We ran r²SCAN on rhombohedral Bi1 In1 O6 Sb1 Sc1 [R3, no. 146] (pressure: 2 GPa) and found that its lattice constant a is 5.824 Å, its lattice constant c is 14.60 Å, its density is 6.812 g/cm³ and its mean distance to the nearest neighbour is 2.052 Å. When orthorhombic Co1 In2 Ir3 Zr2 [C222, no. 21] ((010) in-plane biaxial strain of +3%) is calculated with PBEsol, the lowest optical phonon at the zone centre (negative if imaginary) is 39.29 cm⁻¹. We ran PBEsol on tetragonal Co2 Ge2 Y1 [I4/mmm, no. 139] ((001) in-plane biaxial strain of +3%) and found that its density of states within about 0.2 eV of the Fermi level is 0.916 states/eV per atom, its energy relative to the unstrained cell is 16.94 meV/atom and its mean in-plane stress, positive in tension is 5.685 GPa. We ran MACE-MPA-0 (machine-learned potential) on tetragonal Ge2 Ta1 V2 W1 [P4mm, no. 99] and found that its highest zone-centre vibration of the computed cell is 279.8 cm⁻¹. We ran revTPSS on rhombohedral I1 Pb2 Sb1 [R-3m, no. 166] and found that its energy of formation is -0.3 eV/atom. We ran r²SCAN on VPd [P4/mmm] (remark: without LO-TO splitting) and found that its top optical phonon is 239 cm-1. We ran PBEsol on orthorhombic C4 Ta2 Ti1 V1 [Pmm2, no. 25] and found that its bulk modulus is 276 GPa. When tetragonal Sn1 Ta1 [I4/mmm, no. 139] is calculated with HSE06, the density of states within about 0.2 eV of the Fermi level is 0.583 states/eV per atom and the mean Fermi velocity is 4.469 10⁵ m/s.